According to PBEsol, Bi4Ti3O12 (BIT) (space group I-43d) has a modulus of rigidity of 30 GPa and a Young's modulus of 74 GPa.
According to r2SCAN+rVV10, NbKTe2 (space group P21/m) has a density of 5.72 g/cm3, an energy relative to the most stable decomposition products of 44 meV atom⁻¹, a cohesive energy (E_coh) of 3.96 eV/atom and a N(EF) of 0.25 per eV per atom.